Crystal  Symmetry  Method  Result
CaZrO3  R-3, #148  r2SCAN  mean phonon frequency (Ca) 227 cm-1; mean phonon frequency (Zr) 231 cm-1; mean phonon frequency (O) 413 cm-1
Y2Ti2O5S2  I4/mmm, #139  r2SCAN  mean phonon frequency (Y) 165 cm-1; mean phonon frequency (Ti) 316 cm-1; mean phonon frequency (O) 407 cm-1; mean phonon frequency (S) 249 cm-1
Y2MnTe4  Fd-3m, #227  r2SCAN+rVV10  mean phonon frequency (Y) 131 cm-1; mean phonon frequency (Mn) 147 cm-1; mean phonon frequency (Te) 98 cm-1
Al2(HPO3)3  P63/m, #176  r2SCAN  mean phonon frequency (Al) 418 cm-1; mean phonon frequency (H) 1471 cm-1; mean phonon frequency (P) 610 cm-1; mean phonon frequency (O) 533 cm-1
NiU3O10  P-1, #2  r2SCAN+U  mean phonon frequency (Ni) 208 cm-1; mean phonon frequency (U) 161 cm-1; mean phonon frequency (O) 382 cm-1
InTaO4  C2/m, #12  r2SCAN  mean phonon frequency (In) 181 cm-1; mean phonon frequency (Ta) 189 cm-1; mean phonon frequency (O) 447 cm-1
NaCoRuCl6  C2, #5  r2SCAN+U  mean phonon frequency (Na) 136 cm-1; mean phonon frequency (Co) 153 cm-1; mean phonon frequency (Ru) 191 cm-1; mean phonon frequency (Cl) 188 cm-1
BaGa4O7  Pmn21, #31  r2SCAN  mean phonon frequency (Ba) 72 cm-1; mean phonon frequency (Ga) 252 cm-1; mean phonon frequency (O) 458 cm-1